Computed values

r²SCAN, from the optical spectrum run on Na2 Zn17 [R-3m] finished: intraband plasma energy ħω_p = 5.24 eV
r²SCAN, from the optical spectrum run on CaAlZr6N8 [P3m1] finished: intraband plasma energy ħω_p = 4.93 eV
PBEsol, from the optical spectrum run on F2 Mo3 O7 [Amm2], wavelength: 555, thickness: 200 finished: intraband plasma energy ħω_p = 3.66 eV
r²SCAN, from the optical spectrum run on Li11 Mg1 Si4 [P-43m] finished: intraband plasma energy ħω_p = 4.99 eV